First-principles data

| compound | space group | case | theory | remark | result | observed |
|---|---|---|---|---|---|---|
| La2S3 | C2/m | (010) surface, 12.6 Å film | HSE06 hybrid DFT | - | electron affinity 2.41 eV | - |
| AlAs4In7P4 | Cm, No. 8 | antimony-on-phosphorus substitution (Sb_P) (site 2 of 4), substitution level 1/12 | DFT-LDA | - | calculated gap between filled and empty levels 0.065 eV | - |
| AlGeS3 | P-31m, No. 162 | - | rev-vdW-DF2 | - | onset of strong absorption (10 per μm) 2.327 eV; reflectance at 589 nm 30.47 %; refractive index at 589 nm 3.451; extinction coefficient at 589 nm 0.200; refractive index at 193 nm 2.307; extinction coefficient at 193 nm 2.163 | - |
| Fe3RuTa2 | P6_3/mmc, No. 194 | (10-10) face, 8.2 Å thick layer | HSE06 hybrid DFT | doubtful: it includes the strain energy of another functional's geometry | surface energy 2.46 J/m2 | - |
| baddeleyite-type HfO2 | - | cerium-on-hafnium substitution (Ce_Hf), substitution level 1/8 | HSE06 hybrid DFT | - | calculated widest gap near the Fermi level 4.008 eV; calculated gap between filled and empty levels 4.008 eV | undoped HfO2 (monoclinic, P21/c): band gap = 5.8 eV |
| Sb2SSe2 | R3m | - | DFT-LDA | - | hole mass (harmonic mean over directions) 0.393 m_e | - |
| La6NS2Se3 | C2/m, No. 12 | (010) face, 18.4 Å thick layer | BEEF-vdW | - | calculated band gap 0.00 eV | - |
| Ge2S3SiSnTe5 | P1, No. 1 | - | MACE-MPA-0+D3(BJ) (machine-learned potential) | - | formation energy -0.17 eV/atom | - |
| Ag4Mg8Y | C2/m, No. 12 | - | r2SCAN meta-GGA | - | density of states within about 0.4 eV of the Fermi level 0.467 states/eV per atom | - |
| Au3Cu | C2/m, No. 12 | mercury-on-gold substitution (Hg_Au) (site 2 of 3), substitution level 1/24 | DFT (PBEsol) | - | density of states within about 0.4 eV of the Fermi level 0.312 states/eV per atom | - |
| MnPd7 | Fm-3m, No. 225 | neutral manganese-site vacancy (V_Mn), calculated in a cell of 32 atoms | r2SCAN meta-GGA | not the ground state | density of states within about 0.4 eV of the Fermi level 0.987 states/eV per atom; spin polarisation near the Fermi level -29.58 %; largest spin moment on one atom 4.369 μB | - |
| Cs2I3K | P-3m1, No. 164 | (10-10) face, 13.6 Å thick layer | EV93 | - | electron affinity 2.02 eV | - |